Computed values

## Ta$_4$Nb$_2$TiC$_7$ (Cm), Ta$_{Nb}^{0}$ defect (site 2 of 2), calculated in a cell of 42 atoms
HSE06 results
remark: doubtful
density of electronic states g(E) within roughly 0.4 eV on either side of the Fermi level: 0.281 states/eV per atom

## Ta3W3Mo (Cm)
vdW-DF-cx results
density of electronic states g(E) within roughly 0.4 eV on either side of the Fermi level: 0.639 states/eV per atom

## ScRhCuSi2 (I-4m2), neutral Cu-on-Rh antisite, 25-atom cell
HSE06 results
density of electronic states g(E) within roughly 0.4 eV on either side of the Fermi level: 0.395 states/eV per atom

## TiMoSi (Pnma), N$_{i}^{0}$ defect, calculated in a cell of 24 atoms
vdW-DF-C09 results
density of electronic states g(E) within roughly 0.4 eV on either side of the Fermi level: 0.564 states/eV per atom

## 1T-TaS$_2$
HSE06+D3(BJ) results
density of electronic states g(E) within roughly 0.4 eV on either side of the Fermi level: 0.361 states/eV per atom

## TaNbCAs (P-6m2)
r2SCAN+rVV10 results
density of electronic states g(E) within roughly 0.4 eV on either side of the Fermi level: 0.320 states/eV per atom

## Nb$_2$CSe$_2$ (C2/m)
r2SCAN-L results
density of electronic states g(E) within roughly 0.4 eV on either side of the Fermi level: 0.265 states/eV per atom

## HfTaAl$_4$ (F-43m), v$_{Hf}^{0}$ defect, calculated in a cell of 48 atoms
LDA results
density of electronic states g(E) within roughly 0.4 eV on either side of the Fermi level: 0.411 states/eV per atom

## ZrS (P4/nmm), Mg substituting for Zr, 5% Mg
HSE06 results
density of electronic states g(E) within roughly 0.4 eV on either side of the Fermi level: 0.430 states/eV per atom

## YRh$_4$Ga$_6$ (P-6m2), Au$_{Rh}$ defect (10-fold site), site fraction 1/12
r²SCAN results
density of electronic states g(E) within roughly 0.4 eV on either side of the Fermi level: 0.391 states/eV per atom

## body-centered cubic Li
AM05 results
density of electronic states g(E) within roughly 0.4 eV on either side of the Fermi level: 0.481 states/eV per atom

## SrPdIn (Pnma), Cd$_{Pd}$ defect, site fraction 1/8
r²SCAN results
density of electronic states g(E) within roughly 0.4 eV on either side of the Fermi level: 0.476 states/eV per atom